Calculated properties

Ni8PtPd [P4/m] by r²SCAN+rVV10 → magnetization M 0.67 Bohr magnetons per atom
Ir6FeNb [P-6m2] by AM05 (remark: not the ground state) → D(E) averaged from about 0.4 eV below to about 0.4 eV above EF 0.769 states/eV per atom, spin polarization around the Fermi energy 26.17 %, maximum site-projected spin moment 2.719 μB